First-principles data

hybrid DFT (HSE06) gives V_N near the Al2O3/Al0.25Ga0.75N(0001) interface (6.1 Å into the Al0.25Ga0.75N from interface 2, the N face, (000-1), of Al0.25Ga0.75N against Al2O3, at a site bonded to 1 Al + 3 Ga) (remark: one site in one model) a net spin magnetic moment in charge state -1 of 0.00 μ_B and a shortest Al-Ga distance across the vacancy in charge state -1 of 2.68 Å.